{"formula": "Ba4Ga2O7", "sg": "No. 14", "case": "F_O, site 4e at 0.01 0.66 0.18, in the growth that favours it most", "xc": "r²SCAN with HSE06 band edges", "remark": "further charges may be stable", "formation energy E_f of the defect with charge +1 for a Fermi level at the top of the valence band [eV]": -2.11, "formation energy E_f of the defect with charge -1 for a Fermi level at the top of the valence band [eV]": 5.77}
{"formula": "antiperovskite Mn3PdN", "sg": "No. 221", "case": "(110) slab, outermost layer MnPdN, subsurface 2 Mn", "xc": "r²SCAN", "E_vac − EF [eV]": 4.1}
{"formula": "MgIn8", "sg": "I4/mmm", "case": "(301) surface, ending in MgIn8 over MgIn8", "xc": "r²SCAN", "specific surface energy [J m-2]": 0.4}
{"formula": "In2TeSe2", "sg": "No. 109", "case": "F_Se", "xc": "r²SCAN+rVV10 with HSE06 band edges", "E(1+/1-) - E_VBM [eV]": 1.29, "E_CBM - E(1+/1-) [eV]": 0.91}
{"formula": "beta-MoSi2", "case": "(10-10) slab, outermost layer Mo, subsurface 2 Si, from the bulk band edges", "xc": "HSE06", "ionization energy [eV]": 3.5}
{"formula": "Ni2CuZn3", "sg": "No. 123", "case": "(100) slab, outermost layer half a layer of Ni2Cu, subsurface 3 Zn", "xc": "r²SCAN", "specific surface energy [J m-2]": 1.8}
{"formula": "ordered Cd0.5Zn0.5Se", "sg": "No. 31", "case": "Zn_Cd, in the growth that favours it most", "xc": "r²SCAN+rVV10 with HSE06 band edges", "formation energy E_f of the defect with charge 0 for a Fermi level at the top of the valence band [eV]": 0.00}
{"formula": "InGaZnO4", "sg": "No. 10", "case": "F_i, an ordered alloy", "xc": "r²SCAN", "remark": "F_i can rearrange into a lower defect", "E(0/1-) - E_VBM [eV]": 0.20}
{"formula": "YAg2GaS4", "sg": "No. 1", "case": "Va_Ga, site 1a at 0.43 0.55 0.52, in the growth that favours it most", "xc": "r²SCAN with HSE06 band edges", "remark": "further charges may be stable", "formation energy with the Fermi level at midgap [eV]": 0.34}
{"formula": "Ni2In3", "sg": "No. 164", "case": "(11-20) slab, outermost layer Ni2In3, subsurface Ni2In3", "xc": "r²SCAN", "specific surface energy [J m-2]": 1.1}
{"formula": "KH", "sg": "No. 225", "case": "(210) slab, outermost layer half a layer of KH, subsurface KH, from the bulk band edges", "xc": "HSE06", "E_vac − E_CBM [eV]": 0.1}
{"formula": "Ni20AlB14", "sg": "Fm-3m", "case": "(110) surface, ending in Ni6AlB6 over 2 B", "xc": "r²SCAN", "E_vac − EF [eV]": 4.7}
{"formula": "GaAl2P3", "sg": "No. 9", "case": "(33-1) slab, outermost layer GaAl2P3, subsurface GaAl2P3, from the bulk band edges", "xc": "HSE06", "E_vac − E_CBM [eV]": 3.8}
{"formula": "TiAl3", "sg": "No. 139", "case": "dilute limit of Si doping", "xc": "r²SCAN", "remark": "it replaces Al; with a chemical potential of -0.34 eV for the replaced atom", "solution energy E_sol (elemental solute reference) [eV]": -0.35}
{"formula": "SrSn3S4", "sg": "No. 6", "case": "Fe_Sn, site 1a at 0.21 0 0.51, in the growth that favours it most", "xc": "r²SCAN+rVV10 with HSE06 band edges", "formation energy E_f of the defect with charge 0 for a Fermi level at the top of the valence band [eV]": 0.98, "formation energy E_f of the defect with charge -1 for a Fermi level at the top of the valence band [eV]": 1.92, "formation energy E_f of the defect with charge -2 for a Fermi level at the top of the valence band [eV]": 3.17}
{"formula": "Cu2MgSiSe0.417S3.583", "sg": "No. 31", "case": "random mixed crystal", "xc": "HSE06", "theoretical electronic band gap [eV]": 3.0}
{"formula": "Sr4InN", "sg": "Cmcm", "xc": "r²SCAN+rVV10", "energy of exfoliation [meV/Å^2]": 45.4, "exfoliation energy E_exf [meV per atom]": 151, "interlayer binding energy for an energetically more favourable stacking [meV/Å^2]": 48.7, "monolayer density of states at the Fermi level [per eV per atom]": 0.59, "work function of the layer [eV]": 2.58}
{"formula": "CoNiAs4", "sg": "No. 10", "case": "(001) slab, outermost layer As, subsurface Co", "xc": "r²SCAN", "E_vac − EF [eV]": 4.9}
{"formula": "Ti6PdSb", "sg": "No. 200", "xc": "r²SCAN", "magnetic moment [μB/atom]": 0.0}
{"formula": "TiGeO4", "sg": "P21/c", "case": "O vacancy, site 4e at 0.35 0.7 0.66", "xc": "DD-RSH-CAM", "remark": "further charges may be stable", "E(2+/1+) - E_VBM [eV]": 3.38, "E_CBM - E(2+/1+) [eV]": 0.84, "E(1+/0) - E_VBM [eV]": 4.11, "E_CBM - E(1+/0) [eV]": 0.11}
{"formula": "La2TiO5", "sg": "Pnma", "case": "Mg on La's site, site 4c at 0.1 0.25 0.22", "xc": "r²SCAN with HSE06 band edges", "remark": "further charges may be stable", "E(2+/0) - E_VBM [eV]": 0.78, "E_CBM - E(2+/0) [eV]": 4.35, "E(0/1-) - E_VBM [eV]": 1.16, "E_CBM - E(0/1-) [eV]": 3.96}
{"formula": "HgZnS2", "sg": "P-4m2", "case": "Li on Hg's site, in the growth that favours it most", "xc": "r²SCAN with HSE06 band edges", "formation energy E_f of the defect with charge +1 for a Fermi level at the top of the valence band [eV]": 0.55, "formation energy E_f of the defect with charge -1 for a Fermi level at the top of the valence band [eV]": 0.85}
{"formula": "rock-salt PbSe", "sg": "Fm-3m", "case": "As on Se's site, in the growth that favours it most", "xc": "r²SCAN+rVV10 with HSE06 band edges", "formation energy with the Fermi level at midgap [eV]": 0.17}
{"formula": "Ca2Sb2S5", "sg": "No. 14", "case": "Sb_Ca, site 4e at 0.11 0.22 0.31, in the growth that favours it most", "xc": "r²SCAN+rVV10 with HSE06 band edges", "formation energy E_f of the defect with charge +1 for a Fermi level at the top of the valence band [eV]": -0.30, "formation energy E_f of the defect with charge 0 for a Fermi level at the top of the valence band [eV]": 1.28, "formation energy E_f of the defect with charge -1 for a Fermi level at the top of the valence band [eV]": 2.93, "formation energy E_f of the defect with charge -2 for a Fermi level at the top of the valence band [eV]": 5.26, "formation energy E_f of the defect with charge -3 for a Fermi level at the top of the valence band [eV]": 6.99}